## Sn2CaTe3 (Immm, no. 71), (100)-oriented surface, film thickness 11.2 Å
MS1 results
EA: 3.72 eV

## AlZnNO (Pca2_1, no. 29), (100)-oriented surface, film thickness 8.2 Å
HSEsol results
EA: 3.26 eV

## Pd5CrTe (P4/mmm, no. 123), substitutional P on the Te site (P_Te), 1 in every 4 substituted
PBEsol results
remark: not the ground state
substitutional energy: -0.53 eV

## GaAl3Cu2Pt8La2 (Pm, no. 6)
r2SCAN results
ρ: 12.64 g/cm^3
average nearest-neighbor distance: 2.626 Å
unit cell dimension a: 7.324 Å
unit-cell parameter b: 4.246 Å
c-axis lattice parameter: 9.262 Å
conventional-cell β: 105.0 degrees

## Pt2RhRu3 (P3m1, no. 156)
PET-MAD-S 1.6 (machine-learned potential) results
volume: 14.2 Å³ per atom

## PtTa8 (Fmmm, no. 69), (001)-oriented surface, film thickness 6.8 Å
HSE06 results
electronic density of states near the Fermi level (within about 0.2 eV): 1.112 states/eV per atom

## ZrScSr2O6 (P2_1/c, no. 14)
PBEsol results
volume: 13.5 Å³ per atom

## ZnPdRhMg (F-43m, no. 216), (110)-oriented surface, film thickness 8.6 Å
MVS results
remark: doubtful
electronic density of states near the Fermi level (within about 0.2 eV): 0.252 states/eV per atom

## TcCoSr2O6 (I4/m, no. 87), (100)-oriented surface, film thickness 8.2 Å
PBEsol results
remark: not the ground state
electronic density of states near the Fermi level (within about 0.2 eV): 0.427 states/eV per atom
spin polarisation of the electronic states near the Fermi level: -94.23 %
maximum site-projected spin moment: 2.313 μ_B

## Na2TiGeO5 (P4/nmm), neutral Ti-on-Ge antisite, 36-atom cell, from the pure elements
LDA results
remark: doubtful: it includes the strain energy of another functional's geometry
ΔEf: -3.98 eV

## Ag6GeSO8 (I4_1/amd, no. 141)
r2SCAN+D3(BJ)-ATM results
theoretical largest gap near EF: 0.628 eV
theoretical highest occupied to lowest unoccupied eigenvalue gap: 0.000 eV

## Ga3BP4 (Pmm2)
r2SCAN results
hole eff. mass (directional harmonic avg.): 0.242 m₀
Hill shear modulus: 70.57 GPa
isotropic Young's modulus in the Voigt–Reuss–Hill (VRH) scheme: 171.4 GPa
Poisson's ratio (Hill): 0.214
Vickers hardness (empirical model): 10.65 GPa
longitudinal sound speed in the polycrystalline material: 6.965 km s⁻¹

## InMg2N, thin (11-20)-oriented layer, around 8 Å in thickness, indices relative to the ordered structure's axes, outermost In exchanged for Al
PBEsol results
remark: doubtful
electronic density of states near the Fermi level (within about 0.2 eV): 0.247 states/eV per atom

## HfSbTe (C2/m), neutral Te vacancy, 30-atom cell, from the pure elements
HSE06 results
remark: doubtful: it includes the strain energy of another functional's geometry
ΔEf: 2.91 eV

## Ni5Ge (C2/m, no. 12), (100)-oriented surface, film thickness 7.4 Å
HSE06 results
remark: doubtful: it includes the strain energy of another functional's geometry
surface formation energy: 1.65 J m⁻²

## Mo2W4VTa (P-4m2, no. 115)
r2SCAN+D3(BJ)-ATM results
electronic density of states near the Fermi level (within about 0.4 eV): 0.430 states/eV per atom